Simulation summary

Calculations on C7H4S3 in C2/c with HSE06 yield a calculated Eg^dir of 2.41 eV and a calculated fundamental gap including spin–orbit effects of 2.41 eV.

Calculations on Co2PtZr5 in I4/mcm with r2SCAN yield an average Bader volume per Zr atom of 15.9 Å³, an average Bader volume per Co atom of 19.4 Å³ and an average Bader volume per Pt atom of 29.8 Å³.

With r2SCAN, we obtain for CTeY2 in R3m an occupied Te 5p band center relative to the Fermi level of -2.85 eV.

With r2SCAN, we obtain for BBe2F2O3Rb in R32 a conduction-band effective mass parallel to the ab plane of 0.61 m_e and an electron effective mass along c of 0.48 m_e.

Calculations on BaPdSn in P213 with HSE06 yield a calculated band-gap energy of 0.00 eV.

Calculations on GeLi2S2Se in Cmc2_1 with r2SCAN shifted to the HSE06 gap yield an optical absorption edge at 1 μm⁻¹ (direct transitions only) of 3.66 eV, a calculated onset–gap separation (E_onset − E_gap) of 0.44 eV, an optical absorption edge at 10 μm⁻¹ (direct transitions only) of 3.85 eV, an α_dir(589 nm) of 0.00 per μm and a maximum theoretical PV efficiency for a 0.5-micrometer-thick absorber (direct absorption only) of 0.8 %.

Calculations on Au4Ga7La3 in C2/m with r2SCAN yield a density of states at the Fermi level with spin-orbit coupling of 0.36 per eV per atom.

With r2SCAN, we obtain for AgClCs2F8 in Immm an avg. Bader charge (Cs) of 0.95 e, an avg. Bader charge (Ag) of 1.50 e, an avg. Bader charge (Cl) of 1.23 e and an avg. Bader charge (F) of -0.58 e.

With r2SCAN+rVV10 shifted to the HSE06 gap, we obtain for BaGd2Cl8 in C2/m a RI (long-wavelength limit) of 1.86, an electronic dielectric constant of 3.45, a n(589 nm) of 1.88, a birefringence Δn at long wavelengths of 0.043, a birefringence (λ = 589 nm) of 0.045 and an Abbe number of 45.

With HSE06, we obtain for Na2PuSe4Sr in P2/m a calculated band-gap energy of 1.09 eV.

With r2SCAN, we obtain for Al5Sr2Zn3 in Ibam a Re εr at 633 nm wavelength of 0.09 and an absorptive part ε2 of the complex permittivity for 633 nm light of 23.

Calculations on Gd6NpO12 in R-3 with r2SCAN yield an energy above hull (E_hull) of 0.0 meV per atom, a cohesive energy of the solid of 6.97 eV per atom, a crystal density of 8.21 g/cm3 and a ΔEf with SOC of -3.695 eV per atom.

With r2SCAN+rVV10, we obtain for MgSr3Te8Y3 in R-3m a 4d-projected local density of states at the Fermi level per eV per strontium atom of 0.31, a 4d-projected local density of states at the Fermi level per eV per yttrium atom of 0.74, a 5s-projected local density of states at the Fermi level per eV per tellurium atom of 0.001 and a 5p-projected local density of states at the Fermi level per eV per tellurium atom of 0.028.

With r2SCAN, we obtain for AlGe7Zr4 in I-4m2 a Re εr at 633 nm wavelength of 8.0 and an absorptive part ε2 of the complex permittivity for 633 nm light of 27.

With r2SCAN+rVV10, we obtain for CuSbSe3Tl in P2_1/m an imaginary part of the interband dielectric function at 0.5 eV of 19, an imaginary part of the interband dielectric function at 0.75 eV of 13, an imaginary part of the interband dielectric function at 1 eV of 11, an imaginary part of the interband dielectric function at 1.25 eV of 5.2, an imaginary part of the interband dielectric function at 1.5 eV of 3.5 and an imaginary part of the interband dielectric function at 2 eV of 9.8.

With r2SCAN, we obtain for Ag4Ba3Sn8 in C2/m a density of states at the Fermi level with spin-orbit coupling of 0.28 per eV per atom.